Simulation summary

When the band of the O-H stretch of hydrogen-bonded OH bonded to two Al (the higher in wavenumber of 2 such; one mode per cell) at the reacting site before the step O-H* + O-HfCl3* → (O)2HfCl2* + HCl (earlier: HfCl4 binds at O-H and loses Cl as HCl) on hydroxylated α-Al2O3(0001), with 15.3 bridging OH per nm² (1.4 nm² cell) is calculated with r2SCAN+rVV10 (remark: such values missed their lab check in r2SCAN+rVV10), the wave number (harmonic) is 3709 cm⁻¹ and the harmonic wavenumber with deuterium substituted for hydrogen is 2701 cm⁻¹.
We ran r2SCAN+rVV10 on the reaction N-H* + GeH4 → N-GeH3* + H2 (first ligand exchange) on β-phase Si3N4(0001) at coverages of 6.0 NH2 nm⁻² and 6.0 NH nm⁻² (simulation cell of area 1.50 nm²) and found that its vacuum-aligned highest occupied eigenvalue of the slab in the final state without any gas-phase product is -4.43 eV, its lowest unoccupied energy level of the product slab with respect to vacuum, without any gaseous by-product is -0.66 eV and its Δμz per cell (z outward, surface after the step minus surface before, any gaseous product removed) is -0.15 e Å.
We ran HSE06 hybrid DFT on Be on B's site next to C on N's site in h-BN [P63/mmc] (at the measured lattice, charge 0, spin 1, about C2v symmetry, nucleus: B with 2 N at 1.42 to 1.44 Å and 1 C at 1.50 Å, 1.5 Å from the atom with the most spin, mean of 2 alike) (remark: the ground state is unsure) and found that its ¹¹B quadrupolar coupling constant CQ is 3.84 MHz, its electric field gradient asymmetry parameter is 0.22, its net spin within the atom's Voronoi cell is 0.051 electrons, its integrated s spin density inside the atomic PAW sphere is -0.003 electrons and its Np↑ − Np↓ in the atom's PAW sphere is 0.012 electrons.
We ran r2SCAN meta-GGA on a metal with a share of the trapped electrons at an O vacancy holding one H (charge -1; with two electrons trapped on metals) in amorphous In-Ga-Zn oxide (In:Ga:Zn = 10:1:1) (remark: such values missed their lab check, which had only other elements; a learned potential made the glass; most sites may ionize in a larger cell; some sites aren't minima in HSE06; some sites include a lasting rearrangement of the glass; most sites are probably less stable than at charge +1) and found that its site-averaged magnitude of C_Q for ¹¹⁵In coordinated to 4 O (20 sites) is 228 MHz.
When the reaction Ta-O + CH3OH → Ta-OCH3 + H-O of one molecule with one Ta-O bond in amorphous Ta2O5 (at one 1.84 Å bond picked as typical, with the attacked Ta bonded to 6 O, and the leaving O to 2 Ta at an angle of 145° to the bond) is calculated with r2SCAN on r2SCAN+rVV10 geometries (remark: barely checked against measurements; a learned potential made the glass; other bonds change too; probably about 0.2 eV too low, to judge by coupled cluster on molecules; the search is unsure in glasses with a metal; includes the molecule's move from another atom, where it may react more easily; the attacked bond doesn't fully break; a higher saddle may lie on the way; the search may have missed a lower form), the barrier height from the molecule's lowest-energy configuration adjacent to the bond is 1.36 eV.
When the Au-Bi pair (Au_Si–Bi_Si) in Si (total spin moment of 3 μB in the +1 charge state and 2 μB in the 0 charge state, with a metastable structure in the 0 charge state) is calculated with DD-r2SCAN + one-dimensional multiphonon theory with HSE06 coupling (remark: the spin is unsure; such values missed their lab check badly, and real capture can be far faster), the σp(T = 300 K) for direct multiphonon capture of a hole at a defect of charge 0 is 2.6e-15 cm².
When the reaction O(surface) + 2 HBr(g) → 2 Br(surface) + H2O(g) on initially bare monoclinic WO3(001), after replacing 1.8 O per nm² by 2 Br each (1.08 nm² cell) is calculated with rev-vdW-DF2//r2SCAN+rVV10 (remark: not checked against measurements), the mean differential reaction energy over the range from zero to this coverage is -0.62 eV and the incremental reaction energy, averaged from 0.9 per nm² up to this coverage is -0.84 eV.
We ran r2SCAN+rVV10 on polar orthorhombic (Pca21) Hf0.5Zr0.5O2 with Sn on 6.25% of the cation sites (in-plane cell vectors of the polar phase's (111) plane scaled by +2% biaxial strain, own orientation of lowest energy, one special quasi-random Hf15Zr15Sn2O64 cell) and found that its ECN(O) is 3.3 and its average bond length of O is 2.141 Å.